Simulation summary

- Zr₈OsRu [No. 2], ε_[001] = +1.6%, uniaxial: r2SCAN atomic volume 20.9 A^3/atom
- NbPt₇ [No. 225]: LDA computed energy gap 0.00 eV
- BiSbTe₃ [No. 160]: PBEsol (remark: doubtful: it relaxed to a cell whose proportions differ from the given one's by over 8%) formation energy from the elements 0.00 eV atom⁻¹
- SiTe₂ [No. 205]: PBEsol electronic density of states near the Fermi level (within about 0.4 eV) 0.557 states/eV per atom